Simulation summary

GeO2 (Pna21) was studied in r²SCAN, where its highest phonon frequency equals 965 cm-1, its highest longitudinal phonon frequency at gamma equals 965 cm-1, its mean phonon frequency equals 428 cm-1, its Debye temperature of the mean phonon frequency equals 821 K, its widest phonon gap equals 229 cm-1 and its zero point energy equals 79.6 meV/atom. Measurements on GeO2 (tetragonal, P42/mnm) find a Debye temperature of 870 K.